First-principles data

| compound | space group | case | theory | result |
|---|---|---|---|---|
| chromium gallium carbide | R-3m, No. 166 | - | DFT (r2SCAN) | states at the Fermi level 0.42 per eV per atom |
| ScTi3Rh12 | P4/mmm | - | DFT (r2SCAN) | interband ε2 (3 eV) 27; interband ε2 (5 eV) 7.5 |
| Li2Be2S3 | C2/c, No. 15 | - | DFT (r2SCAN) | hole mass (at 3° from c) 0.44 m_e; hole mass (along b) 1.8 m_e; hole mass (at 3° from the normal to the bc plane) 2.9 m_e |
| potassium metaarsenate | P-1, No. 2 | - | r2SCAN shifted to the HSE06 gap | refractive index at 589 nm (at 37° from c) 1.60; refractive index at 589 nm (at 53° from c) 1.60; refractive index at 589 nm (at 38° from a) 1.64 |
| ScWC2 | R-3m, No. 166 | - | DFT (r2SCAN) | interband ε2 (0.5 eV) 9.5; interband ε2 (0.75 eV) 12; interband ε2 (1 eV) 18; interband ε2 (1.25 eV) 19; interband ε2 (1.5 eV) 12; interband ε2 (2 eV) 13 |
| BaTe3O7 | P2_1/c, No. 14 | - | DFT (r2SCAN) | electron effective mass 2.70 m_e |
| RuRh2Pt | I-4m2, No. 119 | - | DFT (r2SCAN) | interband ε2 (0.5 eV) 276; interband ε2 (0.75 eV) 114; interband ε2 (1 eV) 68; interband ε2 (1.25 eV) 55; interband ε2 (1.5 eV) 47; interband ε2 (2 eV) 33 |
| Sc4Ni2InGe4 | C2/m, No. 12 | - | DFT (r2SCAN) | mean interband ε2 from 800 to 2500 nm 29 |
| LiCmCl4 | I4_1/a, No. 88 | - | DFT (r2SCAN) | sizes of spin moments (with spin-orbit coupling, Cm) 6.58 μB; net spin moment (with spin-orbit coupling) 6.84 μB per formula unit |
| Cs3Cu2SnBr9 | P-3m1, No. 164 | - | r2SCAN+rVV10 | volume 30 Å³/atom |
| alpha-uranium sesquinitride | - | - | DFT (r2SCAN) | site moments (N) -0.10 μB |
| AcPd4Cd | F-43m | - | DFT (r2SCAN) | field gradient Vzz (Ac) 0.00 ×10²¹ V/m²; field gradient Vzz (Pd) -8.85 ×10²¹ V/m²; field gradient's asymmetry (Pd) 0.00; quadrupole coupling size (Pd) 141 MHz; highest NQR line (Pd) 42.4 MHz; field gradient Vzz (Cd) 0.00 ×10²¹ V/m² |
| Sb3TeAt7 | P3m1, No. 156 | 121Sb Mössbauer resonance | r2SCAN+rVV10 | isomer shift against InSb (Sb) -7.38 mm/s; quadrupole coupling (Sb) 3.62 mm/s; field gradient Vzz (Sb) -8.25 ×10²¹ V/m²; field gradient's asymmetry (Sb) 0.05 |
| Ba2GdAmO6 | Fm-3m, No. 225 | - | DFT (r2SCAN) | field gradient Vzz (Ba) 0.013 ×10²¹ V/m²; field gradient's asymmetry (Ba) 0.00; quadrupole coupling size (Ba) 0.077 MHz; highest NQR line (Ba) 0.038 MHz; field gradient Vzz (Gd) -0.014 ×10²¹ V/m²; field gradient's asymmetry (Gd) 0.00 |
| TlAgZrTe3 | P2_1/m, No. 11 | - | r2SCAN+rVV10 | mean Bader charge (Tl) 0.51 e; mean Bader charge (Ag) 0.03 e; mean Bader charge (Zr) 1.78 e; mean Bader charge (Te) -0.77 e |
| Zr8Zn | I4/mmm, No. 139 | - | DFT (r2SCAN) | colour CIELAB (L*) 79; colour CIELAB (a*) 6; colour CIELAB (b*) 1; colour CIELAB (C*) 6 |
| MnCr2Te4 | Fdd2, No. 43 | - | DFT (r2SCAN) | nearest neighbours (Cr–Te) 2.74 Å; nearest neighbours (Mn–Te) 2.76 Å |
| C19H13ClN2 | P-1 | - | r2SCAN+rVV10 | calculated band gap 2.7 eV |
| Ra3Si6O9N4 | P3 | - | DFT (r2SCAN) | r2SCAN gap without the coupling 4.76 eV |
| TiMn2GaC2 | P6_3/mmc, No. 194 | - | DFT (r2SCAN) | quadrupole coupling size (Mn) 10.5 MHz; highest NQR line (Mn) 3.14 MHz; field gradient Vzz (Ga) -10.2 ×10²¹ V/m²; field gradient's asymmetry (Ga) 0.00; quadrupole coupling size (Ga) 42.1 MHz; highest NQR line (Ga) 21.0 MHz |
| KLi2AsS4 | I-42m | - | r2SCAN shifted to the HSE06 gap | refractive index at 589 nm (across c) 2.16; refractive index at 589 nm (along c) 2.12 |
| In2Bi | Fmmm | - | r2SCAN+rVV10 | interband ε2 (3 eV) 8.5; interband ε2 (5 eV) 1.9 |
| TiMnCo2Ir2Al2 | P-4m2 | - | DFT (r2SCAN) | magnetisation 0.56 T; spin polarisation at Fermi level 75 % |
| Bi2SiO5 | Cmc21 | - | r2SCAN shifted to the HSE06 gap | onset of direct absorption at 1 per μm 4.11 eV; calculated onset above band gap 0.09 eV; onset of direct absorption at 10 per μm 5.50 eV; direct absorption at 589 nm 0.00 per μm; efficiency of an ideal solar cell 0.5 μm thick by direct absorption 0.0 % |